First-principles data

We ran PET-OMat-S (machine-learned potential) on Ba2CuSe3 (barium copper selenide) [P-6] (remark: without LO-TO splitting) and found that its ω_max(Γ) is 239 cm⁻¹.
We ran HSE06@PBE on GaBP2 [R3m] (under biaxial strain of +1.6% in the (0001) plane, other dimensions fixed) and found that its calculated direct gap Eg,dir is 1.832 eV.
We ran PBEsol on ordered Ta0.4Nb0.6C [P-6m2] (with the lattice vectors of Ta2Nb3N5) and found that its density of states within about 0.2 eV of the Fermi energy is 0.728 states/eV per atom.
We ran PBEsol on Hf2CH [R-3m] and found that its volume per atom is 12.0 Å³/atom.
When Pt2In3 [P-3m1] is calculated with PET-MAD-S 1.6 (machine-learned potential), the volume per atom is 20.1 Å³/atom.
When NbSe2Br2 [C2/m] ((001) biaxial strain, ε = +3.6%) is calculated with PBE+D3(BJ), the electron band mass is 0.57 m0.
We ran rSCAN on ordered Ge0.125Si0.875 [Pmm2] (under an applied pressure of 4 GPa) and found that its volume per atom is 19.7 Å³/atom.
We ran rev-vdW-DF2 on SbAlO3 [P4mm] and found that its E_f is -2.27 eV/atom.
We ran PBE+D3(BJ) on ScNbPS2 [R3m] ((0001) biaxial strain, ε = -0.5%) and found that its εzz (z normal to the (0001) plane) is 0.309 %.
When In3Al2As5 [Cm] is calculated with SevenNet-0 (machine-learned potential), the VRH shear modulus G is 21.84 GPa, the E_Hill is 57.26 GPa, the Hill-averaged Poisson ratio is 0.311, the empirical Vickers hardness estimate is 3.298 GPa, the aggregate compressional wave velocity VP is 4.093 km/s and the shear sound speed (polycrystalline) is 2.144 km/s.
We ran HSE06+D3(BJ) on MgCdZn2S4 (magnesium cadmium zinc sulfide) [P3m1] ((0001) biaxial strain, ε = -1.5%) and found that its calculated direct gap Eg,dir is 2.775 eV.
When ZrNi6Si6 (zirconium nickel silicide) [P6/mmm] (uniaxial [0001] strain of +1.5%, laterally clamped) is calculated with PET-OMat-S (machine-learned potential), the ΔE vs. the undeformed cell is 3.309 meV per atom and the axial stress under uniaxial loading (tensile positive) is 5.738 GPa.